Simulation summary

Formula; Symmetry; Case; Functional; Remark; Result
CaPdZn2Ge (100); No. 44; d_slab = 8.3 Å; TASK; -; work function Φ 3.07 eV
GdO2 (010); No. 12; d_slab = 7.8 Å; HISS; doubtful: it includes the strain energy of another functional's geometry; surface energy σ 1.33 J m⁻²
HfTaNbC3; No. 99; neutral C vacancy (V_C) (next to 4 Nb and 2 Ta), 48-atom host supercell, chemical potentials taken from the elemental phases; PBEsol; -; defect formation enthalpy ΔH_f 0.29 eV
Ti2AlC MAX phase; -; Ir substitutional on Al (Ir_Al), 25% Ir substitution; r2SCAN; -; electronic DOS in a window of about ±0.4 eV centered on the Fermi energy 0.446 states/eV per atom
ordered LaTe0.5Se0.25S0.25; No. 10; -; HISS; doubtful: the average over energy may be far from the value at the Fermi level itself, and can even change the other way; electronic DOS in a window of about ±0.4 eV centered on the Fermi energy 0.349 states/eV per atom
GaPSe4; No. 112; -; r²SCAN+D3(BJ); -; "cell parameter a 6.100 Å; unit cell dimension c 8.889 Å"
PtHg; P4/mmm; (110) surface, 16.8 Å film; MACE-MPA-0 (machine-learned potential); -; surface energy σ 0.75 J m⁻²
Ta2W4Mo; No. 8; -; r²SCAN+SOC; -; electronic DOS in a window of about ±0.4 eV centered on the Fermi energy 0.409 states/eV per atom
Mg2CdSn3O6; No. 1; N substitutional on O (N_O) (site 2 of 3), site fraction 1/12; PBE0; doubtful; calculated largest gap near E_F 1.387 eV
Cs2SrMnBr6 (10-10); No. 164; d_slab = 6.7 Å; r2SCAN; -; maximum spin magnetic moment on a single atom 4.618 Bohr magnetons
ordered Al0.125In0.25Ga0.625As0.875Sb0.125; No. 6; -; PBEsol; -; energy relative to the composition-weighted average of In3Ga5As7Sb and Al3Ga5As7Sb in their Pm forms 6.723 meV/atom
WIr2Rh; No. 38; neutral Rh-on-W antisite defect (Rh_W) (site 2 of 2), 32-atom host supercell; HSE06; -; electronic DOS in a window of about ±0.4 eV centered on the Fermi energy 0.575 states/eV per atom
CaAuAl4Ge2; R-3m; neutral Ge-on-Au antisite, 32-atom cell; HSE06; -; electronic DOS in a window of about ±0.4 eV centered on the Fermi energy 0.109 states/eV per atom
Pd2AgAuZn; No. 63; -; PBEsol; -; "longitudinal wave speed c_L in a polycrystal 4.220 km s⁻¹; isotropic aggregate V_S 1.961 km s⁻¹; elastic Debye temperature θ_D 266.2 K"
Zr2Co12GaSi6; No. 1; intermediate defect pair; HSE06; -; calculated E_LUMO − E_HOMO 0.000 eV
Sr9Sn3O2; P-3m1; Ge substituting for Sn (site 2 of 2), 1 in 6; PBE0-1/3; -; "calculated largest gap near E_F 1.241 eV; calculated E_LUMO − E_HOMO 1.241 eV"
ordered CaZn2In0.5Ga1.5; No. 115; -; HISS; -; electronic DOS in a window of about ±0.4 eV centered on the Fermi energy 0.264 states/eV per atom
Ge6TeSe5 (010); No. 8; d_slab = 17.8 Å; PBEsol; -; calculated smallest direct gap 0.505 eV
PtAgCuAl3; No. 25; Fe substitutional on Cu (Fe_Cu), site fraction 1/4; HISS; -; "electronic DOS in a window of about ±0.4 eV centered on the Fermi energy 0.340 states/eV per atom; spin polarization near E_F -1.21 %; cell spin magnetic moment 2.309 Bohr magnetons; maximum spin magnetic moment on a single atom 2.765 Bohr magnetons"
BaSr4Ca8 (110); No. 12; d_slab = 15.5 Å; HSE12; -; work function Φ 2.68 eV
ordered Zr0.2Ti0.8Fe (110); No. 123; d_slab = 8.4 Å; HSE06; -; work function Φ 4.45 eV
BeCd3Te2Se2; No. 35; -; HSE06; -; "G_H 20.31 GPa; Young's modulus E in the Hill approximation 53.60 GPa; energy relative to the composition-weighted average of BeCd3Se4 and BeCd3Te4 in their P-43m forms 17.59 meV/atom; Poisson's ratio (Voigt–Reuss–Hill average) 0.320; longitudinal wave speed c_L in a polycrystal 3.720 km s⁻¹; isotropic aggregate V_S 1.915 km s⁻¹"
mullite-type Bi2Al4O9; -; -; HSE06; -; "calculated largest gap near E_F 4.120 eV; calculated E_LUMO − E_HOMO 4.120 eV"
Zr3C2O; No. 12; -; r2SCAN; -; "cell parameter a 5.721 Å; b 9.912 Å; unit cell dimension c 5.740 Å; crystal density 6.790 g/cc; nearest-neighbor distance averaged over all atoms 2.299 Å; lattice angle β of the conventional cell 109.5 °"